1. wurtzite AlN [P63mc, hexagonal], Al-site B next to a N interstitial, charge 0, spin 1/2, about Cs symmetry, nucleus: N with 1 N at 1.36 Å and 3 Al at 1.88 to 1.94 Å, 1.36 Å from the atom with the most spin: HSE06 isotropic ¹⁴N hyperfine coupling a 5.07 MHz, axial ¹⁴N hyperfine coupling b (A∥ = a + 2b) 13.5 MHz, quadrupole coupling eQVzz/h of ¹⁴N -3.57 MHz, field-gradient asymmetry η 0.84, net spin on the atom (in its Voronoi cell) 0.242 electrons, net s spin on the atom (in its PAW sphere) 0.005 electrons
2. subsurface interstitial P under the Ir(100) surface, 1.7 P atoms/nm², most stable site 2.15 to 4.3 Å deep: BEEF-vdW on rescaled rev-vdW-DF2 geometries (remark: the same calculation in rev-vdW-DF2 missed its lab check on pure metals; the real surface reconstructs, unlike this one; a host atom moved far off its site) absorption energy (P taken from gaseous PH3 minus 3/2 H2, negative if exothermic) 1.42 eV
3. O vacancy with added H near the interface of amorphous Al2O3 on ZnO(11-20), a-Al2O3 side of interface 1, d = 0.5 Å: r2SCAN (remark: one site in one model; a lower structure may be missing; the passivant doesn't stay bonded at the defect; its depth differs with its charge; includes a wider rearrangement of the stack; not checked against measurements) binding energy (positive if bound) relative to interstitial H 4.2 Å into the amorphous Al2O3 (Fermi level at the VBM of ZnO) -1.25 eV, binding energy (positive if bound) relative to interstitial H 4.2 Å into the amorphous Al2O3 (Fermi level at mid-gap of ZnO) -1.25 eV, binding energy (positive if bound) relative to interstitial H 4.2 Å into the amorphous Al2O3 (Fermi level at the CBM of ZnO) -1.25 eV
4. a-InZnO (In:Zn = 1:1), O atom (bonded to 3 In and 1 Zn at 1.99 to 2.29 Å), quenched sample no. 5, free of defects: LAK on r²SCAN geometries (remark: such values missed their lab check; a learned potential made the glass) quadrupole coupling C_Q of ¹⁷O 2.64 MHz
5. Ru(10-10) with 1.1 Cl per nm² on its terrace, etch step *RuO + *Cl → RuOCl(g) (the Ru is an adatom, and takes Cl from the terrace), 0.92 nm² cell: transition-state theory on RPBE//r²SCAN+rVV10 (remark: not checked against measurements; its electronic state is in doubt; r2SCAN+rVV10's magnetism here may be an artefact; the products lie above the transition state; the saddle may be that of another motion) log10 of the rate constant of crossing the barrier in s⁻¹ (25 °C) 5.7, log10 of the rate constant of crossing the barrier in s⁻¹ (250 °C) 8.7, log10 of the rate constant of crossing the barrier in s⁻¹ (600 °C) 10.3
6. baddeleyite-type HfO2, Hf-site Mg next to Hf-site Ti, total magnetization (μB): 0 for q = 0, 1 for q = -1, metastable minimum for q = -1: r2SCAN (remark: one charge is never the lowest (negative U); one vibration describes it poorly; from an extrapolated curve; such values missed their lab check) Huang Rhys factor (charge 0, from the geometry of charge -1) 30
7. N dangling bond back-bonded to two Si with H added, near the interface of Si3N4 with the polar faces of GaN, 4.6 Å from the N-face GaN (000-1) interface (interface 2) into the amorphous Si3N4: r2SCAN (remark: one site in one model; a lower structure may be missing; a form with H as a separate proton is probably lower; not checked against measurements) binding energy (positive if bound) relative to a free H atom (charge 0 before and after) 4.65 eV, binding energy (positive if bound) relative to a free H atom (Fermi level at the VBM of GaN) 4.65 eV
8. ordered In0.125Al0.875N [Cm, monoclinic], In-site Ba, ordered alloy: DD-RSH-CAM (remark: this method missed its lab check on levels) zero phonon line (electron capture at charge 0) 2.84 eV, relaxation energy (electron capture at charge 0) 0.85 eV, mean phonon energy (electron capture at charge 0) 66 meV, lower bound on the Huang Rhys factor (electron capture at charge 0) 12.8, classical barrier to nonradiative capture (electron capture at charge 0) 1.17 eV, emission peak if radiative (electron capture at charge 0) 1.99 eV
9. V2N [P-31m], Y migration by the vacancy mechanism, on V's site, paired with a vacancy of V: optB86b-vdW on r²SCAN geometries (remark: the same calculation in r2SCAN missed its lab check) activation energy of diffusion at a fixed vacancy concentration 2.10 eV
10. HfSi2 [Cmcm], free-standing 0.55 nm thick (001) film, 3 atomic layers, 300 K, current along [100], by projection on atomic spheres: r2SCAN share of the ballistic conductance (layer 1 from the top, Hf/Si) 39.4 %, share of the ballistic conductance (layer 2 from the top, Hf/Si) 21.3 %
11. vacant O site near the boundary between Al2SiO5 and GaN(0001), 2.5 Å from interface 2 into the amorphous Al2SiO5, N-polar (000-1) GaN/Al2SiO5 interface, site with 1 Al + 1 Si neighbours: r2SCAN (remark: one site in one model; a nearby site is lower; a lower state of another sort isn't counted; not converged with the cell's size; a lower structure may be missing; the same calculation in HSE06 missed its lab check) effective correlation energy U (charge +1) -0.16 eV
12. ZrSSe on ZrSe2 with the Se plane at the interface (Se-Zr-S upward), sliding from AbC AcB to AbC BaC stacking, stacking sequence read from the bottom up, capital letters denote anions, lattice-matched by strain: LDA (remark: not checked against measurements; rough, as the gap is nearly or fully closed; the LDA lacks long-range dispersion) interlayer binding energy (in AbC AcB stacking) 12.72 meV/Å²
13. OH-terminated α-cristobalite SiO2(101) with 4.9 single Si-OH groups per nm², band of the O-H stretch of OH bonded to Si (2 modes per cell) at the reacting site before the step O-SiMe3* + [AlMe2(OiPr)]2 → O-Al2Me3(OiPr)2* + SiMe4 (earlier: SiMe3(NMe2) binds at O-H and loses NMe2 as HNMe2), 1.6 nm² supercell: r²SCAN+rVV10 (remark: such values missed their lab check in r2SCAN+rVV10) harmonic wavenumber (intensity-weighted mean) 3781 cm-1, anharmonic wavenumber (Morse estimate) 3592 cm-1, harmonic wavenumber with D in place of H 2754 cm-1
14. InGaZnO4:V (R3m, 11.1% substitution on the Zn site, [V] = 1.4×10²¹ cm⁻³), host crystal with unmixed Ga and Zn layers at its undoped r2SCAN lattice constants, regularly spaced neutral dopants, without spin-orbit effects: HSE06 on r²SCAN geometries (remark: not checked against measurements) mean energy of the majority-spin V d level in the conduction band (above the valence band edge) 5.82 eV, bottom of the majority-spin V d level in the conduction band (above the valence band edge) 5.73 eV, top of the majority-spin V d level in the conduction band (above the valence band edge) 5.90 eV, filling of the majority-spin V d level in the conduction band 0.0 %, share on V of the majority-spin V d level in the conduction band 73 %
15. bare GaN(10-10), surface N atom (bonded to 3 Ga, and to Mg of the adsorbate; 0.1 Å above the adsorbate-free surface's top heavy atom) beside intact adsorbed MgCp2, coverage 1.01 per nm²: PBEsol ΔSCF on r²SCAN+rVV10 geometries (remark: its lab check passed, but had no case like this; partly dissociated, with a bond stretched by over 18%) core-level N 1s binding energy (from the vacuum level of the adsorbate-free surface, calibrated to one measured line) 401.86 eV, core-level N 1s binding-energy shift (relative to the substrate's own line) -0.22 eV
16. LiF(100), ligand transfer F* + SiF3Cl → Cl* + SiF4, which hands Cl to a top Li atom (originally bonded to 5 F), 1.18 nm² cell: r²SCAN+rVV10 zero-point correction to the activation barrier (from the adsorbed state) 0.01 eV, zero-point correction to the transition-state energy (relative to the separated reactants) 0.00 eV, zero-point correction to the adsorption energy before reaction -0.01 eV, zero-point correction to the reaction energy (from the separated reactants to the separated products) 0.02 eV
17. the aqueous oxidation of the Si-H bond of Si(SiH3)3-H (a cluster model of silicon) by H2O2, 6 further explicit waters, etchant at 1 mol/L, one-step oxidation: LC-ωPBE-D3(BJ)/SMD//B3LYP-D4 (remark: this method missed its lab check) Gibbs energy barrier at 25 °C (largest rise from the reactants or any minimum reached first) 167.2 kJ/mol, log10 of the Eyring rate per bond in s⁻¹ (25 °C, 1 mol/L of etchant) -16.5
18. reaction ScCp3* + H* → ScCp2* + CpH* on Al/Sc-terminated Al3Sc(111) precovered with 6.9 H per nm², 2.03 nm² surface supercell: RPBE//rev-vdW-DF2 (remark: the surface itself rearranges; the search may have missed a lower arrangement of the layer; a lower path, on which other bonds change too, may exist; only an estimate, as no saddle converged) activation barrier from the separately adsorbed reactants 1.50 eV
19. ordered AlSb0.125As0.875 [F-43m, cubic], Al-site Mg, ordered alloy, 16e site, 3 As + 1 Sb neighbours at a mean 2.49 Å: r2SCAN Bader charge of the Mg atom (defect charge -1) 1.59 e
20. H interstitial in an amorphous In-Si mixed oxide (In:Si = 14:1 by moles of metal), averaged across sites: HSE06 (remark: a learned potential made the glass; not checked against measurements; the RPA puts such levels lower in energy; some of its traps are shallow in r2SCAN, and may ionise in a larger cell) transition level below conduction band (+1/-1) -1.22 eV, transition level below conduction band (+1/-1, after any downhill hop at each charge) -1.22 eV
21. amorphous 1:1:2 indium-gallium-zinc oxide, O atom (bonded to 4 Zn at 1.95 to 2.03 Å), quenched sample no. 8, free of defects: LAK on r²SCAN geometries (remark: such values missed their lab check; a learned potential made the glass) quadrupole coupling C_Q of ¹⁷O -1.87 MHz
22. bare (001) facet of the β polymorph of Mo2N, ordered monolayer of the thiol C4H10S (R-SH → RS* + ½ H2, R = butyl): BEEF-vdW on rev-vdW-DF2 geometries (remark: this kind of calculation missed its lab check; r2SCAN+rVV10's magnetism here may be an artefact) packing density with the lowest energy per molecule (out of 3.69 and 5.54) 3.69 molecules/nm²
23. clean rutile TiO2 (110) surface, ordered monolayer of the thiol C12H10S (R-SH → RS* + H*, R = biphenyl-4-yl, H* on a surface anion): BEEF-vdW on rev-vdW-DF2 geometries (remark: this kind of calculation missed its lab check; sensitive to the slab's thickness; at one density or more, not every molecule is bonded to the surface; at one density or more, protons moved, so the layer isn't quite the equation's product) packing density with the lowest energy per molecule (out of 2.61, 3.49 and 5.23) 2.61 molecules/nm²
24. substrate-free ZrO2 film 6 cation layers thick, cut parallel to the (-111) plane of the monoclinic P21/c crystal, 2 H2O on each face, 2 Al_Zr + 1 V_O per 44 Å² cell, dopants mid-film: PBEsol on r²SCAN+rVV10 geometries (remark: not checked against measurements; sensitive to the arrangement of H) magnitude of the change on doping in the vacuum-level step 0.01 eV
25. a-GaZnO (Ga:Zn = 1:5), O atom (bonded to 1 Ga and 3 Zn; 2.85 Å from the defect) at an O vacancy holding one H (charge +1; as H on metal; the missing O was bonded to 1 Ga and 3 Zn; nearest metals Ga at 1.7 Å, Zn at 2.0 Å, Zn at 2.3 Å, Zn at 2.4 Å and Zn at 3.4 Å): HSE06 on r²SCAN geometries (remark: such values missed their lab check; a learned potential made the glass) quadrupole coupling C_Q of ¹⁷O 3.34 MHz
26. CHCHCHCCH* + O* → CHCCHCHC* + OH* step on the (111) surface of Cu: harmonic transition-state theory on optB88-vdW//rev-vdW-DF2 (remark: the same calculation in rev-vdW-DF2 missed its lab check on barriers) log10 of the forward rate constant in s⁻¹ (200 °C, per site at unit coverages) 3.3, log10 of the forward rate constant in s⁻¹ (300 °C, per site at unit coverages) 5.0, log10 of the forward rate constant in s⁻¹ (400 °C, per site at unit coverages) 6.2, log10 of the backward rate constant in s⁻¹ (300 °C, per site at unit coverages) 4.3
27. Si3≡C• dangling bond near the Al2O3/4H-SiC(0001) interface, 0.9 Å into the 4H-SiC from interface 2, the C face, (000-1), of 4H-SiC against Al2O3, total charge +1, reaction: C-H → bare C + H in a nearby bond: r2SCAN (remark: one path at one site in one model; the bonds that change differ from those named; only H's modes are counted; the same calculation in HSE06 missed its lab check) zero-point correction to the forward barrier (with hydrogen) -0.145 eV, zero-point correction to the forward barrier (with deuterium) -0.103 eV, zero-point correction to the reverse barrier (with hydrogen) -0.127 eV, zero-point correction to the reverse barrier (with deuterium) -0.090 eV, zero-point correction to the reaction energy (with hydrogen) -0.019 eV, zero-point correction to the reaction energy (with deuterium) -0.013 eV
28. Ga_Hf defect near the interface between amorphous HfO2 and the amorphous InGaZn4O7 beneath it, 1.2 Å deep in the a-HfO2 layer measured from interface 2, bonded to 6 O: HSE06 (remark: one site in one model) net spin moment (charge state +1) 0.00 μB, length of the Ga atom's shortest bond, to O (charge state +1) 1.842 Å, intrinsic atomic orbital (IAO) charge of the Ga atom (charge state +1) 0.99 e
29. bare Mo(110), band of the Ti-Cl stretch of Cl bonded to Mo and Ti (one mode per cell) at the reacting site before the step TiCl3* → TiCl2* + Cl* (earlier: TiCl4 dissociates at its bond to Cl), 1.1 nm² cell: r²SCAN+rVV10 mean length of the stretching bonds 2.316 Å, Cartesian force constant between the bond's two atoms (along the bond) 7.9 eV/Å², share of the named motion in the band 77 %
30. Y/Nb co-doped orthorhombic Pbcn HfO2 with 6.25% Y and 6.25% Nb on the cation sites, polar-phase (001) in-plane lattice, ε∥ = -2%, this phase in its lowest-energy epitaxial orientation, single quasirandom Hf28Y2Nb2O64 supercell: PBEsol (remark: not checked against measurements) energy relative to the polar Pca21 film 26.3 meV per formula unit
31. unsupported (001) nanosheet comprising 6 cationic layers of orthorhombic Pca21-Hf0.5Zr0.5O2, polar axis along c, alternating Hf/Zr layers, 1 F⁻ added to the positive face and 1 F substituted for O on the negative face per 1×2 cell (53 Å²): PBEsol on r²SCAN+rVV10 geometries (remark: not checked against measurements; includes the effect of the field from its faces' net charge; rough, as the bare film leaves this phase) energy change from the bare film (per pair of charges put on the faces, taking up HF and giving off H2O, negative if favorable) -0.427 eV
32. Si–C bond-breaking reaction of SiF3-CH2Si(OH)3 (a cluster modeling SiC or SiCO) with OH⁻ in water, 3 additional explicit water molecules, 1 M etchant, associative mechanism: PBE0-D3(BJ)/SMD//B3LYP-D4 (remark: this method missed its lab check) Gibbs energy of the reactant complex relative to the separated reactants (25 °C) -14.8 kJ/mol, Gibbs energy of the first transition state relative to the separated reactants (2 Si-O bonds form and H transfer, 25 °C) 42.7 kJ/mol, Gibbs energy of the intermediate relative to the separated reactants (adduct, 25 °C) -7.9 kJ/mol, Gibbs energy of the second transition state relative to the separated reactants (Si-C breaks and H transfer, 25 °C) 77.1 kJ/mol, Gibbs energy of the product complex relative to the separated reactants (25 °C) -146.8 kJ/mol